Calculations on AlB2N3 (P63/mcm) with r²SCAN+rVV10 yield a cell parameter a of 4.673 Å, a c lattice constant of 6.967 Å, a volumetric mass density of 2.284 g/cm3, an avg. NN distance rNN of 1.513 Å and a mean layer spacing of 3.484 Å.